Computed values

Ba4SbOTe [Cmcm]
functional: r2SCAN+rVV10
quadrupole coupling size (O): 1.98 MHz
highest NQR line (O): 0.593 MHz
field gradient Vzz (Te): 3.58 ×10²¹ V/m²
field gradient's asymmetry (Te): 0.62

SrMg5Al2 [Immm]
functional: r²SCAN
quadrupole coupling size (Al): 0.846 MHz
highest NQR line (Al): 0.233 MHz

SrCaAg [I4mm]
functional: r²SCAN
quadrupole coupling size (Ca): 0.640 MHz
highest NQR line (Ca): 0.137 MHz
field gradient Vzz (Ag): 0.17 ×10²¹ V/m²
field gradient's asymmetry (Ag): 0.00

NaAg2ScBr6 [R3]
functional: r2SCAN+rVV10
quadrupole coupling size (Sc): 0.227 MHz
highest NQR line (Sc): 0.049 MHz